crystal & space group & case & method & remark & surface energy [J/m2] \\
\hline
Sn4Bi & R-3m & (11-26) surface & r2SCAN meta-GGA & - & 0.46 \\
RbVCl6 & C2/c & (511) surface plane & r2SCAN+rVV10 & - & 0.32 \\
antifluorite diiridium phosphide & - & (100) surface plane & DFT (PBEsol) & - & 2.15 \\
PrMo2Si2C & P4/mmm & (112) surface plane & r2SCAN meta-GGA & - & 1.81 \\
Sr4TiTa3O12 & P4/mmm & (001) surface & r2SCAN meta-GGA & - & 1.21 \\
TaNbNi6 & P4/mmm & (113) surface plane, spin polarization neglected & r2SCAN meta-GGA & - & 2.69 \\
Ag2SiAs2 & I-42d & (110) surface & r2SCAN meta-GGA & - & 0.51 \\
Ir6Zn2B & Fm-3m & (311) surface plane & r2SCAN meta-GGA & - & 2.33 \\
Cs4Zn2PbSn & Pmmn & (100) surface plane & r2SCAN meta-GGA & - & 0.15 \\
Li2PdGa & F-43m & (331) surface plane & r2SCAN meta-GGA & - & 0.91 \\
Li2Cu4TaVS8 & P-42m & (101) surface plane & r2SCAN meta-GGA & may be polar & 0.59 \\
V2Be3Zn & P63/mmc & (11-20) surface plane & DFT (PBEsol) & - & 2.84 \\